Calculated properties

compound, space group, system, functional, remark, result
CoMo2, Fm-3m, P = 4 GPa, DFT (PBE), -, DOS near E_F (about ±0.2 eV) 1.259 states/eV per atom
Mn6InGaC2, P4/mmm, -1.5% biaxial strain in the (001) plane, AM05, -, DOS near E_F (about ±0.2 eV) 0.755 states/eV per atom; spin polarisation of the electronic states near the Fermi level -39.41 %; max. atomic spin moment m_s 2.547 μB
AlPdScZn, F-43m, -, LDA+SOC, -, DOS near E_F (about ±0.2 eV) 0.441 states/eV per atom; average band velocity magnitude at E_F 5.289 10⁵ m/s
ordered W0.5Mo0.5N, P3m1, (0001) in-plane biaxial strain of -2.4%, DFT (r2SCAN), -, DOS near E_F (about ±0.2 eV) 0.315 states/eV per atom; E_strained − E_unstrained 30.96 meV/atom; average in-plane stress (tensile positive) -21.14 GPa
Al4Co2Ti, Cm, -, r2SCAN+rVV10, -, DOS near E_F (about ±0.2 eV) 0.555 states/eV per atom
KLaHfNbO6, F-43m, at 4.5 GPa, TPSS, -, DOS near E_F (about ±0.2 eV) 0.236 states/eV per atom
Ge2PdPt3Si2, Pm, (010) in-plane biaxial strain of +1.5%, DFT (PBE), -, DOS near E_F (about ±0.2 eV) 0.277 states/eV per atom
NiAg3Al3, Cm, -, rSCAN, -, DOS near E_F (about ±0.2 eV) 0.226 states/eV per atom
B4FeMnMo4, P4/m, "+3% biaxial strain in (001), no Poisson relaxation", DFT (PBEsol), -, DOS near E_F (about ±0.2 eV) 0.497 states/eV per atom; spin polarisation of the electronic states near the Fermi level -19.05 %; max. atomic spin moment m_s 2.063 μB; E_strained − E_unstrained 36.86 meV/atom; average in-plane stress (tensile positive) 17.98 GPa
MoP, P-6m2, (0001) in-plane biaxial strain of +2.4%, DFT (PBE), -, DOS near E_F (about ±0.2 eV) 0.480 states/eV per atom; average band velocity magnitude at E_F 5.277 10⁵ m/s; E_strained − E_unstrained 18.25 meV/atom; average in-plane stress (tensile positive) 8.107 GPa
hcp Cd, P63/mmc, -, revPBE+D3(BJ), -, DOS near E_F (about ±0.2 eV) 0.218 states/eV per atom; average band velocity magnitude at E_F 14.34 10⁵ m/s
CuPt, P3m1, -, MS2, -, DOS near E_F (about ±0.2 eV) 0.551 states/eV per atom
NPY2, R-3m, uniaxial strain ∥ [1-100]: +0.8%, DFT (PBEsol), -, DOS near E_F (about ±0.2 eV) 0.133 states/eV per atom; E_strained − E_unstrained 0.494 meV/atom; σ_uniaxial (tensile > 0) 1.176 GPa
Cu2NiZn, P4/mmm, P = 1.5 GPa, DFT (PBEsol), -, DOS near E_F (about ±0.2 eV) 0.278 states/eV per atom; average band velocity magnitude at E_F 6.378 10⁵ m/s; Drude plasma energy ħω_p averaged over directions 5.918 eV; ab-plane unscreened plasma frequency 6.531 eV; intraband plasma energy for polarisation parallel to the c axis 4.445 eV; ⟨ρλ⟩ (orientational average) 11.24 10⁻¹⁶ Ω m²
rock-salt LuS, -, -, revPBE, -, DOS near E_F (about ±0.2 eV) 0.405 states/eV per atom; average band velocity magnitude at E_F 9.647 10⁵ m/s
FeMnNi6, P4/mmm, -, DFT (LDA), -, DOS near E_F (about ±0.2 eV) 0.867 states/eV per atom; spin polarisation of the electronic states near the Fermi level -28.30 %; max. atomic spin moment m_s 3.164 μB
Au2Gd, P6/mmm, P = 3 GPa, rSCAN, -, DOS near E_F (about ±0.2 eV) 0.624 states/eV per atom; spin polarisation of the electronic states near the Fermi level -7.27 %; max. atomic spin moment m_s 6.889 μB
Ti2TaNbRu4, P4/mmm, +1% uniaxial strain along [110], r2SCAN+rVV10, doubtful, DOS near E_F (about ±0.2 eV) 0.769 states/eV per atom
ordered HfS0.5SeTe0.5, P3m1, (0001) in-plane biaxial strain of +1.2%, PBE+D3(BJ), -, DOS near E_F (about ±0.2 eV) 0.176 states/eV per atom; E_strained − E_unstrained 2.301 meV/atom; average in-plane stress (tensile positive) 1.280 GPa
HfMoS2Te2, P3m1, -0.8% biaxial strain in the (0001) plane, rev-vdW-DF2, -, DOS near E_F (about ±0.2 eV) 0.430 states/eV per atom; E_strained − E_unstrained 1.417 meV/atom; average in-plane stress (tensile positive) -1.066 GPa
AgCuPdSn, F-43m, -, DFT (r2SCAN), -, DOS near E_F (about ±0.2 eV) 0.297 states/eV per atom; average band velocity magnitude at E_F 11.26 10⁵ m/s
B11 TiAg, P4/nmm, -, DFT (LDA), -, DOS near E_F (about ±0.2 eV) 0.442 states/eV per atom; average band velocity magnitude at E_F 4.101 10⁵ m/s
ordered NbAs0.5P0.5, Imm2, (001) in-plane biaxial strain of +0.8%, WC, doubtful, DOS near E_F (about ±0.2 eV) 0.170 states/eV per atom; average band velocity magnitude at E_F 3.181 10⁵ m/s
HfZrN2, P-6m2, "-3.6% biaxial strain in the (0001) plane, other dimensions held", DFT (PBEsol), -, DOS near E_F (about ±0.2 eV) 0.264 states/eV per atom; E_strained − E_unstrained 69.41 meV/atom; average in-plane stress (tensile positive) -28.33 GPa